Simulation summary

According to r2SCAN, CaPd2Al3 (P6/mmm) has a mean Bader charge (Ca) of 1.40 e, a mean Bader charge (Pd) of -2.24 e and a mean Bader charge (Al) of 1.03 e. According to r2SCAN+U, Sr2ScCrO6 (C2/m) has a mean Bader charge (Sr) of 1.63 e, a mean Bader charge (Sc) of 2.06 e, a mean Bader charge (Cr) of 2.23 e and a mean Bader charge (O) of -1.26 e. According to r2SCAN+rVV10, CsNiPaTe3 (P21/m) has a mean Bader charge (Cs) of 0.77 e, a mean Bader charge (Ni) of -0.10 e, a mean Bader charge (Pa) of 1.80 e and a mean Bader charge (Te) of -0.82 e. According to r2SCAN, TiTa2Mo (P4/mmm) has a mean Bader charge (Ti) of 0.92 e, a mean Bader charge (Ta) of -0.12 e and a mean Bader charge (Mo) of -0.69 e. According to r2SCAN, BaAu6Si2 (P4/mmm) has a mean Bader charge (Ba) of 1.45 e, a mean Bader charge (Au) of -0.61 e and a mean Bader charge (Si) of 1.09 e. According to r2SCAN, α-sodium alanate has a mean Bader charge (Na) of 0.87 e, a mean Bader charge (Al) of 2.30 e and a mean Bader charge (H) of -0.79 e. At the r2SCAN+rVV10 level, BaTaSe3 (P63/mmc) shows a mean Bader charge (Ba) of 1.52 e, a mean Bader charge (Ta) of 1.70 e and a mean Bader charge (Se) of -1.07 e. At the r2SCAN level, Ru2O5 (C2/m) shows a mean Bader charge (Ru) of 2.12 e and a mean Bader charge (O) of -0.85 e. At the r2SCAN level, LaAu3Zn2 (Cmcm) shows a mean Bader charge (La) of 1.70 e, a mean Bader charge (Au) of -0.83 e and a mean Bader charge (Zn) of 0.39 e. According to r2SCAN, Ba2Pd4AgSn3 (P-4m2) has a mean Bader charge (Ba) of 1.30 e, a mean Bader charge (Pd) of -0.75 e, a mean Bader charge (Ag) of -0.16 e and a mean Bader charge (Sn) of 0.18 e. According to r2SCAN, CaCoCuGe2 (I-4m2) has a mean Bader charge (Ca) of 1.40 e, a mean Bader charge (Co) of -0.08 e, a mean Bader charge (Cu) of -0.18 e and a mean Bader charge (Ge) of -0.57 e. At the r2SCAN level, PbTbCuSe3 (Pnma) shows a mean Bader charge (Pb) of 1.07 e, a mean Bader charge (Tb) of 1.85 e, a mean Bader charge (Cu) of 0.30 e and a mean Bader charge (Se) of -1.07 e. According to r2SCAN, La8IrSn2 (C2/m) has a mean Bader charge (La) of 0.79 e, a mean Bader charge (Ir) of -2.47 e and a mean Bader charge (Sn) of -1.91 e. According to r2SCAN, BaAgCd2 (Cmcm) has a mean Bader charge (Ba) of 1.19 e, a mean Bader charge (Ag) of -0.61 e and a mean Bader charge (Cd) of -0.29 e. At the r2SCAN+U level, BaTmCo4O7 (P1) shows a mean Bader charge (Ba) of 1.60 e, a mean Bader charge (Tm) of 2.21 e, a mean Bader charge (Co) of 1.36 e and a mean Bader charge (O) of -1.32 e. According to r2SCAN, LaMgAuGa2 (Imm2) has a mean Bader charge (La) of 1.54 e, a mean Bader charge (Mg) of 1.52 e, a mean Bader charge (Au) of -1.74 e and a mean Bader charge (Ga) of -0.66 e. According to r2SCAN+rVV10, CsNbSe3 (Cmc21) has a mean Bader charge (Cs) of 0.81 e, a mean Bader charge (Nb) of 1.71 e and a mean Bader charge (Se) of -0.84 e. At the r2SCAN+U level, ZnMn2F6 (P42/mnm) shows a mean Bader charge (Zn) of 1.53 e, a mean Bader charge (Mn) of 1.66 e and a mean Bader charge (F) of -0.81 e. At the r2SCAN level, La4In3Ga (P4/mmm) shows a mean Bader charge (La) of 1.19 e, a mean Bader charge (In) of -1.17 e and a mean Bader charge (Ga) of -1.26 e. At the r2SCAN+U level, MnW3(PO4)6 (R3) shows a mean Bader charge (Mn) of 1.70 e, a mean Bader charge (W) of 3.15 e, a mean Bader charge (P) of 3.90 e and a mean Bader charge (O) of -1.44 e. At the r2SCAN level, K6SrO4 (P63mc) shows a mean Bader charge (K) of 0.78 e, a mean Bader charge (Sr) of 1.44 e and a mean Bader charge (O) of -1.52 e. At the r2SCAN+rVV10 level, neptunyl fluoride (R-3m) shows a mean Bader charge (Np) of 3.03 e, a mean Bader charge (O) of -0.78 e and a mean Bader charge (F) of -0.73 e. According to r2SCAN, PdZnIn (Cmcm) has a mean Bader charge (Pd) of -0.77 e, a mean Bader charge (Zn) of 0.28 e and a mean Bader charge (In) of 0.49 e. According to r2SCAN+U+rVV10, RbTiBr3 (P-1) has a mean Bader charge (Rb) of 0.88 e, a mean Bader charge (Ti) of 1.44 e and a mean Bader charge (Br) of -0.77 e.